Calculated properties

Crystal & Functional & Remark & Interfacial work of separation [J/m^2] & W$_{adh}$ (upper limit 2 × metal surface energy) [J/m^2] & Contact angle θ [degrees] \\
\hline
Ni(001)/CdF$_{2}$(111) (fluorite structure) stack & r2SCAN+rVV10 & this method failed a lab check: a work of adhesion's change between two substrates & 1.05 & 1.05 & 130 \\